* beryllium (Be) (space group No. 194), +1.6% biaxial strain in the (0001) plane: revPBE N(E) within ~0.2 eV of EF 0.066 states/eV per atom, E_strained − E_unstrained 4.180 meV/atom, average in-plane stress (σxx + σyy)/2 (tensile > 0) 4.947 GPa
* Na2PdH4 (space group No. 139): PET-OMat-S (machine-learned potential) volume per atom 13.1 Å^3/atom